DFT results

According to PBEsol on HSE06 geometries, the Se_Si–Au_Si center in silicon (charge +2, spin 1/2, about Cs symmetry, nucleus: Si with 4 Si at 2.35 to 2.37 Å, 7.82 Å from the atom with the most spin, mean of 2 alike) has a local spin population from Voronoi analysis of 0.019 electrons. At the PBEsol on HSE06 geometries level, the Cu_i–In_Hf center in baddeleyite-type hafnia (charge -1, spin 1/2, about C1 symmetry, nucleus: Cu with 3 O at 1.96 to 2.27 Å, 1 In at 2.58 Å and 3 Hf at 2.58 to 2.76 Å, part of the defect and with the most spin) (remark: this charge is never the stable one) shows a local spin population from Voronoi analysis of 0.255 electrons. At the DD-PBE0 on HSE06 geometries level, the F_O–Al_Hf center in HZO (#7) (polar orthorhombic phase, Hf and Zr in alternate (001) planes, charge -1, spin 1/2, on the O site with 2 Hf and 1 Zr at a mean 2.11 Å, about C1 symmetry, nucleus: Zr with 7 O at 2.04 to 2.30 Å, 3.55 Å from the atom with the most spin) shows a local spin population from Voronoi analysis of 0.007 electrons. At the PBEsol on HSE06 geometries level, the N_O–Cl_O center in m-zirconium dioxide (charge -1, spin 1/2, on the O site with 4 Zr at a mean 2.21 Å and the O site with 3 Zr at a mean 2.09 Å, about C1 symmetry, nucleus: Zr with 7 O at 2.04 to 2.31 Å, 3.27 Å from the atom with the most spin) shows a local spin population from Voronoi analysis of 0.027 electrons. According to r2SCAN on HSE06 geometries, Re_Si in 4H-silicon carbide (#186) (4H polytype, charge +1, spin 1, on the quasi-cubic site of Si, about C3v symmetry, nucleus: Si with 4 C at 1.88 to 1.90 Å, 3.16 Å from the atom with the most spin, mean of 9 alike) has a local spin population from Voronoi analysis of 0.025 electrons.